Calculated properties

Within PBE, Cs₂KRhBr₆ in P2₁/c is found to have a volume of 36.9 Å³ per atom.